First-principles data

- nickel palladium silicide (NiPdSi) (space group P4/nmm, #129), neutral missing Ni atom (V_{Ni}), Ni-rich: r2SCAN E_f 1.4 eV
- Y-Pt-Au compound YPt₄Au₄ (space group I4/mmm, #139), neutral missing Pt atom (V_{Pt}), Pt-rich: r2SCAN E_f 0.5 eV